Cs3H2F [I4/mmm] was studied in DFT-PBEsol (remark: without LO-TO splitting), where its highest Γ-point phonon frequency equals 608 cm-1.
Within DFT-PBEsol, Al2 Au4 Cu1 Mg1 [R-3m] (remark: without LO-TO splitting) is found to have a highest Γ-point phonon frequency of 279 cm-1.
Au1 Ba1 Mg2 [R3m] was studied in DFT-PBEsol (remark: without LO-TO splitting), where its highest Γ-point phonon frequency equals 276 cm-1.
Within SevenNet-l3i5 (machine-learned potential), C2 Ga1 Ta4 Zn1 [P-6m2] (remark: without LO-TO splitting) is found to have a highest Γ-point phonon frequency of 592 cm-1.
Ca1 Pt1 Zn2 [R3m] was studied in PET-OMat-S (machine-learned potential) (remark: without LO-TO splitting), where its highest Γ-point phonon frequency equals 202 cm-1.
Within PET-OMAD-S (machine-learned potential), InGa2Te4 [I-42m] (remark: doubtful: it relaxed to a cell whose proportions differ from the given one's by over 8%; without LO-TO splitting) is found to have a highest Γ-point phonon frequency of 188 cm-1.
As1 Pd1 Rh1 [P-62m] was studied in DFT-PBEsol (remark: without LO-TO splitting), where its highest Γ-point phonon frequency equals 266 cm-1.
Within MACE-MPA-0 (machine-learned potential), Ba1 Cu1 Mn1 Se3 [Cmcm] (remark: without LO-TO splitting) is found to have a highest Γ-point phonon frequency of 193 cm-1.
Within PET-OMat-S (machine-learned potential), P1 Pd1 Sr1 [P2<sub>1</sub>3] (remark: without LO-TO splitting) is found to have a highest Γ-point phonon frequency of 313 cm-1.
Within DFT-PBEsol, Na6OTe2 [P-3m1] (remark: without LO-TO splitting) is found to have a highest Γ-point phonon frequency of 363 cm-1.
Mo4 Ta1 W2 [Cm] was studied in EAM (force field) (remark: without LO-TO splitting), where its highest Γ-point phonon frequency equals 253 cm-1.
Within MACE-MPA-0 (machine-learned potential), ordered Mg<sub>1.5</sub>Zn<sub>4.5</sub>Al [Immm] (remark: without LO-TO splitting) is found to have a highest Γ-point phonon frequency of 254 cm-1.
Cu1 Te4 Y5 [I4/m] was studied in PET-OMat-S (machine-learned potential) (remark: without LO-TO splitting), where its highest Γ-point phonon frequency equals 174 cm-1.
Cr1 Zn3 Zr4 [P4/mmm] was studied in DFT-PBEsol (remark: without LO-TO splitting), where its highest Γ-point phonon frequency equals 223 cm-1.
Within SevenNet-0 (machine-learned potential), I6 Pd1 Rb2 [I4/m] (remark: doubtful; without LO-TO splitting) is found to have a highest Γ-point phonon frequency of 140 cm-1.
Bi2Sb2S3Se3 [Pmc21] was studied in rVV10 (remark: without LO-TO splitting), where its highest Γ-point phonon frequency equals 266 cm-1.
Within Stillinger-Weber (force field), HgZnSe2 [Cm] (remark: without LO-TO splitting) is found to have a highest Γ-point phonon frequency of 318 cm-1.
Al2 Cu2 Zn1 [Pmmn] was studied in SevenNet-l3i5 (machine-learned potential) (remark: without LO-TO splitting), where its highest Γ-point phonon frequency equals 320 cm-1.
Cd3 Hg2 S3 Se2 [C2] was studied in Stillinger-Weber (force field) (remark: without LO-TO splitting), where its highest Γ-point phonon frequency equals 357 cm-1.
Within PET-OMat-S (machine-learned potential), Al8 Si1 [I4/mmm] (remark: without LO-TO splitting) is found to have a highest Γ-point phonon frequency of 299 cm-1.
Se4 Zr3 [C2/m] was studied in DFT-PBEsol (remark: without LO-TO splitting), where its highest Γ-point phonon frequency equals 257 cm-1.
Ca2 Cu3 [P-3m1] was studied in DFT-PBEsol (remark: without LO-TO splitting), where its highest Γ-point phonon frequency equals 247 cm-1.
Au2 Mg3 Zn4 [C2/m] was studied in DFT-PBEsol (remark: without LO-TO splitting), where its highest Γ-point phonon frequency equals 270 cm-1.
Cu3 Si2 Sr1 [P6<sub>3</sub>/mmc] was studied in PET-MAD-S 1.6 (machine-learned potential) (remark: without LO-TO splitting), where its highest Γ-point phonon frequency equals 317 cm-1.